Formula, System, Theory, Remark, ¹⁷O C_Q [MHz], Quadrupolar asymmetry parameter ηQ
a-InGaZnO4 cooled at a rate of 270 × 10¹² K/s, "O atom (bonded to 2 Ga and 1 Zn; 3.87 Å from the defect) at an O vacancy (charge 0; the missing O was bonded to 2 In and 1 Zn; nearest metals Zn at 1.7 Å, In at 1.8 Å, In at 2.3 Å, Ga at 3.2 Å and Ga at 3.2 Å)", r2SCAN, such values missed their lab check; a learned potential made the glass, 5.70, 0.32